Computed values

crystal  symmetry  case  method  remark  result
monoclinic ScAl7N8  Cm, #8  substitutional Mn on the Al site, ordered-alloy cell, site 2a, N coordination number 4, mean interatomic distance to these N atoms 1.91 Å  r2SCAN with HSE06 band edges  such peaks were too low in GaN; this method missed its lab check on levels  luminescence band maximum for radiative capture of an electron by the defect with charge 0 1.99 eV
bare AlN(10-10)  -  reaction N2H4 → NHNH2* + H* (dissociative adsorption), 0.93 nm² cell  HSE06-D3(BJ)//r2SCAN+rVV10  r2SCAN+rVV10 missed its lab check on barriers  activation barrier relative to the adsorbed state 0.09 eV; ΔE_TS with reactants at infinite separation as reference -2.56 eV; activation energy of the reverse reaction 0.74 eV
SiO2(101) (α-cristobalite, single SiOH: 4.9 nm⁻²)  -  C atom (in C8H21HfN2S; bonded to 2 H, N and C; one of 4 alike) of the adsorbed product of the step O-Hf(NEt2)3* + H2S → O-Hf(NEt2)2(SH)* + HNEt2 (earlier: Hf(NEt2)4 binds at O-H and loses NEt2 as HNEt2), surface concentration Γ = 0.61 nm⁻²  PBEsol ΔSCF on r2SCAN+rVV10 geometries  not checked against measurements; the product may have lower forms  core-level C 1s binding-energy shift (relative to C bonded to 2 H, N and C in gaseous Hf(NEt2)4, a mean over 8 such atoms) -0.18 eV
the reaction cyclo[C(CHCH)CH(O)CHCHCH]* + O* → cyclo[C(CHC)CH(O)CHCHCH]* + OH* on Rh(100)  -  -  RPBE//rev-vdW-DF2  -  E_TS − E_IS, with the reactants adsorbed separately as the initial state 0.85 eV
pristine In0.5Ga0.5As (110) facet  -  Ga atom (in C2H6Ga; bonded to 2 C, and to As of the surface) of reacted GaMe3 (split into C2H6Ga (on As) and CH3 (on Ga)), surface concentration Γ = 0.69 nm⁻²  HSE06 ΔSCF on r2SCAN+rVV10 geometries  its lab check passed, but had no case like this; the alloy is an ordered stand-in; its calibration, in a metal, may not carry over; other products may be lower  Ga 2p3/2 binding energy (referenced to the vacuum level of the adsorbate-free surface, calibrated to one measured line) 1122.31 eV
hydroxylated α-Al2O3(0001) surface with 15.3 bridging OH groups per nm²  -  Al atom (in C4H10AlO2; bonded to 2 O, and to 3 O of the surface) of the adsorbed product of the step O-AlMe(OiPr)* + H2O2 → O-Al(OMe)(OiPr)* + H2O (earlier: AlMe2(OiPr) monomer binds at O-H and loses Me as CH4), surface concentration Γ = 0.73 nm⁻²  r2SCAN+rVV10  the product may have lower forms  length of the shortest aluminum–oxygen bond 1.72 Å; longest Al–O bond 1.78 Å; smallest r(Al–O) to a substrate atom 1.77 Å; largest Al(adsorbate)–O(surface) bond distance 2.23 Å; height above the topmost non-hydrogen atom of the adsorbate-free surface 1.3 Å
cubic aluminium (Al)  Fm-3m, #225  pair of substitutional Cu and Ti atoms on the Al sublattice, 108-site supercell, pair separation 2.91 Å, lattice-site separation 2.82 Å, 4 common host neighbors  PBEsol on rescaled r2SCAN geometries  the same calculation in r2SCAN missed its lab check on indium's pairs in Cu and Ag; may not be converged with the k-mesh  pair binding energy (positive when binding is favorable) -0.051 eV
low-k organosilicate glass (SiCOH) with a 1:1 CH3:Si ratio (Si22C22O33H66 supercell)  -  one Cl2 molecule  r2SCAN+rVV10  not checked against measurements; the glass is a bond-switching model; for the intact gas, which may also react with the glass  solution energy at the most stable site (relative to the free gas, negative if bound, median of 5 cells) -0.43 eV; incorporation energy with zero-point correction at the most stable site (from the free gas, negative if exothermic, median over 5 cells) -0.41 eV
interstitial hydrogen near the interfaces of a Hf0.5Zr0.5O2/SiO2 bilayer dielectric on Si(001)  -  1.3 Å into the amorphous SiO2 from interface 1, the upper (001) face of Si against SiO2, bonded to 1 Si at charge +1, bonded to 1 Si at charge -1, Fermi level at the VBM of Si, against H2 molecules  r²SCAN  one site in one model; its rebonding leaves an atom further out short of a bond; not converged with the cell's size; not checked against measurements  formation energy (q = +1) 0.88 eV
interstitial Co atom in densified a-SiO2  -  charge state q = +1, electron chemical potential at midgap, average over the cells' most stable sites  r2SCAN+rVV10 on r2SCAN geometries  not checked against measurements; the glass is a bond-switching model  incorporation energy with respect to bulk Co 2.28 eV; E_sol vs. isolated Co atom -2.62 eV
adjacent chlorine substituents on two sulfur sites of the same plane in free-standing monolayer 2H-MoS2  -  -  HSE06  such values missed their lab check  (+2/+1) CTL above the VBM 0.30 eV; (+2/+1) CTL below the CBM 1.92 eV; vacuum-aligned ε(+2/+1) -6.08 eV; (+1/0) CTL above the VBM 1.22 eV; (+1/0) CTL below the CBM 1.00 eV; vacuum-aligned ε(+1/0) -5.15 eV
wurtzite ZnO(10-10) bearing 11.9 F per nm² after fluorination  -  C atom (bonded to 3 H and N; one of 2 alike) of intact adsorbed SiMe3(NMe2), surface concentration Γ = 0.75 nm⁻²  HSE06 ΔSCF on r2SCAN+rVV10 geometries  its lab check passed, but had no case like this; the surface is metastable, as it has a lower form; a bond of the surface opens  C 1s binding energy (referenced to the vacuum level of the adsorbate-free surface, calibrated to one measured line) 292.37 eV